Simulation summary

formula, space group, functional, electron effective mass m* [mₑ]
C8H16O5Sn, C2/c, r2SCAN+rVV10, 40.00